Calculations on Pd substituting for Rh in BaRh2In9 (P6/mmm) (1 in 4) with DFT-HSE06 yield a density of states within about 0.4 eV of the Fermi level of 0.266 states/eV per atom. With r2SCAN+D3(BJ), we obtain for a neutral lanthanum-site vacancy in La2ZnGe (No. 225) (32-site supercell) (remark: doubtful: the average over energy may be far from the value at the Fermi level itself, and can even change the other way) a density of states within about 0.4 eV of the Fermi level of 0.657 states/eV per atom. With DFT-r2SCAN, we obtain for La4AgAl (P4/mmm) a density of states within about 0.4 eV of the Fermi level of 1.138 states/eV per atom. With WC, we obtain for CoNi7Si2Ge2 (No. 6) a density of states within about 0.4 eV of the Fermi level of 0.458 states/eV per atom. Calculations on a neutral molybdenum-site vacancy (6-fold site) in Mo10Si5P (No. 5) (32-site supercell) with DFT-r2SCAN yield a density of states within about 0.4 eV of the Fermi level of 0.594 states/eV per atom. Calculations on a neutral ruthenium-on-iridium antisite in La2RuIrP2O2 (No. 115) (32-site supercell) with DFT-HSE06 yield a density of states within about 0.4 eV of the Fermi level of 0.108 states/eV per atom. With DFT-r2SCAN, we obtain for tin substituting for titanium (site 3 of 4) in Hf3Ti4CN6 (No. 160) (Sn doping level: 8.33%) a density of states within about 0.4 eV of the Fermi level of 0.349 states/eV per atom. Calculations on a neutral molybdenum-site vacancy in ordered W0.5Mo0.5Pt (No. 123) (32-site supercell) with DFT-HSE06 (remark: doubtful: the average over energy may be far from the value at the Fermi level itself, and can even change the other way) yield a density of states within about 0.4 eV of the Fermi level of 0.521 states/eV per atom.